Simulation summary

| formula | symmetry | system | method | remark | result |
|---|---|---|---|---|---|
| tetragonal tin fluoride (SnF$_2$) | P4$_1$2$_1$2, #92 | +1.6% [100] uniaxial strain | WC | doubtful: it includes the strain energy of another functional's geometry | E(ε) − E(0) 2.279 meV/atom |
| tetragonal cadmium tin oxide (CdSnO$_2$) | P4/nmm, #129 | at p = 2 GPa | LDA | - | m$_h$* (harmonic average over directions) 0.843 m₀ |